First-principles data

the gas-phase reaction Ti(NHEt)(NMe2)3 → Ti(NH2)(NMe2)3 + C2H4 was studied in transition-state theory on r2SCAN-D4//PBE0-D3(BJ) (remark: not checked against measurements), where its base-10 logarithm of the high-pressure limiting rate constant (in s⁻¹) at 200 °C equals -15.7, its base-10 logarithm of the high-pressure limiting rate constant (in s⁻¹) at 300 °C equals -10.6 and its base-10 logarithm of the high-pressure limiting rate constant (in s⁻¹) at 400 °C equals -7.1.
The reaction HfCp(OMe)3 → C8H13HfO3* + H* (by C-H scission; HfCp(OMe)3 = (cyclopentadienyl)trimethoxohafnium) at a full inhibitor layer of bis(dimethylamino)dimethylsilane (bound by SiMe2(NMe2)2 → SiC6H17N2* + ½ H2; 1.9 per nm²) on clean (0001) facet of Ru (1.57 nm² of surface per supercell) was studied in r2SCAN+rVV10 (remark: not checked against measurements), where its reaction energy from the separated reactants to the adsorbed products equals -0.30 eV.
Within B2GP-PLYP-D3(BJ)//ωB97X-D3(BJ), the gas-phase DEA reaction CF$_{2}$ClBr + e⁻ → CF$_{2}$Br⁻ + Cl (remark: not checked against measurements) is found to have a thermochemical threshold E$_{th}$(0 K) of 1.12 eV.
The band of the symmetric C-H stretch of CH3 bonded to N (2 modes per cell) at the reacting site after the step O-Hf(C5H5)(NMe2)2* → O-HfH(C5H5)(NMe2)* + MeN=CH2 (earlier: HfCp(NMe2)3 binds at O-H and loses NMe2 as HNMe2) on α-cristobalite SiO$_{2}$(101) with a single-silanol density of 4.9 nm⁻² (computational cell 1.6 nm² in area) was studied in rev-vdW-DF2 (remark: such values missed their lab check in r2SCAN+rVV10; the product may have lower forms), where its harmonic vibrational frequency (intensity-weighted average) equals 2880 cm⁻¹.